DFT results

amorphous Si₃N₄ (4.3 NH₂ and 4.3 NH per nm²) relative to amorphous SiO₂ (4.1 OH per nm²), initial uptake of Mo(C6H6)2 with no inhibitor, gas-phase precursor at a pressure of 10 Pa; transition-state theory on rev-vdW-DF2//r2SCAN+rVV10 (no better than guessing on published processes) (remark: this method missed its lab check on sticking probabilities; first steps on ideal surfaces, not a film's selectivity; one patch of a glass that a learned potential made; the limits are for a further step that takes 1 s or no time; the slab has a lower form; this approach missed its lab check on selectivity; uptake on Si3N4 may be too low; uptake on SiO2 may be too low); lower end of the estimated range of log10 of the Si₃N₄ versus SiO₂ uptake-rate ratio at 150 °C -17.2; lower end of the estimated range of log10 of the Si₃N₄ versus SiO₂ uptake-rate ratio at 250 °C -13.8; lower end of the estimated range of log10 of the Si₃N₄ versus SiO₂ uptake-rate ratio at 350 °C -11.6; upper bound of the log10 uptake-rate ratio of Si₃N₄ to SiO₂ at 150 °C -10.2; upper bound of the log10 uptake-rate ratio of Si₃N₄ to SiO₂ at 250 °C -5.7; upper bound of the log10 uptake-rate ratio of Si₃N₄ to SiO₂ at 350 °C -2.7